Simulation summary

At the PBEsol level, Y3GaO (space group Cmcm) shows a density of electronic states g(E) within roughly 0.4 eV on either side of the Fermi level of 0.730 states/eV per atom, a Voigt–Reuss–Hill shear modulus of 51.45 GPa, an E_VRH of 128.3 GPa, a Poisson's ratio (Voigt–Reuss–Hill average) of 0.247, a longitudinal sound velocity v_l (polycrystalline) of 5.161 km s⁻¹ and a S-wave velocity of the polycrystalline material of 2.991 km s⁻¹.